Computed values

1. Au (gold), thin film exposing the (110) face, roughly 9 Å in thickness, outermost Au sites occupied by Cu: PBE work function 4.47 eV
2. SnSi3C4 in P3m1, No. 156, (11-20) face, 4.8 Å thick layer: PBE work function 4.94 eV
3. Co2NiSi6 in Immm, (100) surface, 3.8 Å film: BLYP work function 4.17 eV
4. IrNiSi2 in Pmc21, (010) surface, 12.0 Å film: PBE work function 4.66 eV